compound & space group & case & functional & remark & result & experiment \\
\hline
CdLiPtTa & F-43m, No. 216 & - & rSCAN & - & calculated lowest direct bandgap 1.342 eV & - \\
CaLa2O6Ti & C2/m, No. 12 & - & DFT-PBEsol & without LO-TO splitting & highest optical phonon frequency at Γ 686 cm-1 & - \\
CuTaTiW & F-43m, No. 216 & - & DFT (r2SCAN) & - & electron-phonon resistivity at 300 K 25.9 micro-ohm cm & - \\
MgO & - & sheared by +1.5% between the [001] and [110] axes & hybrid DFT (HSE06) & - & calculated lowest direct bandgap 6.484 eV & unstrained MgO (Fm-3m): band gap = 7.83 eV \\
elpasolite Cs2I6NaY & - & - & SevenNet-l3i5 (machine-learned potential) & - & mean atomic volume 47.7 Å³ per atom & - \\
LiBaBi & P63/mmc & - & DFT-PBEsol & - & enthalpy of formation -0.88 eV per atom & - \\
ZrWC & P-62m & - & WC & - & density of states within about 0.2 eV of the Fermi energy 0.737 states/eV per atom & - \\
Al2GaN3 & I4/mmm, No. 139 & ε_biax = +1.6% in the (001) plane & DFT (LDA) & - & mean atomic volume 8.7 Å³ per atom & - \\
ordered SbSeI0.75Cl0.25 & Cm, No. 8 & - & HSE06+D3(BJ) & - & mean atomic volume 30.0 Å³ per atom & - \\
HfW3B4 & Pmm2 & - & rev-vdW-DF2 & - & density of states within about 0.2 eV of the Fermi energy 0.331 states/eV per atom & - \\
AlGa2LaPt & Imm2, No. 44 & - & hybrid DFT (HSE06) & doubtful: it includes the strain energy of another functional's geometry & enthalpy of formation -1.00 eV per atom & - \\
HfS2Te2W & P3m1, No. 156 & - & r2SCAN+rVV10 & without LO-TO splitting & highest optical phonon frequency at Γ 367 cm-1 & - \\
As2C2Ti3V & P3m1, No. 156 & cell parameters taken from Ti3VC2Sb2 & DFT (r2SCAN) & - & mean nearest-neighbour distance 2.321 angstrom; mean radius of the first coordination shell around the arsenic site 2.943 angstrom & - \\
CaCu2Sn2 & C2/m, No. 12 & - & MACE-MPA-0 (machine-learned potential) & - & lowest ω_opt(Γ) (< 0 if imaginary) 81.42 cm-1 & - \\
ordered InP0.25As0.5Sb0.25 & P-42m, No. 111 & - & PET-OMAD-S (machine-learned potential) & - & enthalpy of formation -0.15 eV per atom & - \\
palmierite-type Ba3O8V2 & - & under uniaxial strain of -0.75% in the [1-100] direction & PET-OMAD-S (machine-learned potential) & - & E_strain 0.204 meV atom⁻¹; uniaxial stress σ (positive in tension) -0.554 GPa & - \\
Ag2PbS3 & Cmc2_1, No. 36 & - & SevenNet-0 (machine-learned potential) & - & mean atomic volume 25.9 Å³ per atom & - \\
Ge7Si3Sn2 & P3m1, No. 156 & - & HISS & - & calculated lowest direct bandgap 0.246 eV & - \\
In2BNP2 & Cm & -0.75% uniaxial strain along [001] & DFT (r2SCAN) & - & maximum first-shell In–neighbour separation r_max 2.216 angstrom; mean strain normal to the load axis 0.257 % & - \\
ordered Cs0.5K1.5S & P-4m2, No. 115 & - & DFT-PBEsol & - & hole effective mass (harmonic mean over directions) 2.073 m_e; shear modulus (VRH average) 7.32 GPa; Hill Young's modulus EH 19.40 GPa; elastic modulus C11 28.86 GPa; elastic modulus C12 15.70 GPa & - \\
SeTaTe3Zr & P3m1, No. 156 & - & r2SCAN+D3(BJ) & - & lattice constant a 3.786 angstrom; unit-cell parameter c 13.31 angstrom; density ρ 7.376 g/cm^3; mean nearest-neighbour distance 2.774 angstrom; min. Zr–1NN distance 2.669 angstrom; maximum first-shell Zr–neighbour separation r_max 2.891 angstrom & - \\
Cs2F6NaZn & Fm-3m, No. 225 & P = 16 GPa & AM05 & - & mean atomic volume 13.3 Å³ per atom & - \\
N3Nb2Ta & P4/mmm, No. 123 & - & hybrid DFT (HSE06) & - & mean atomic volume 12.5 Å³ per atom & - \\
AsCu3K2PRb & R3m, No. 160 & - & OFR2 & - & enthalpy of formation -0.35 eV per atom & - \\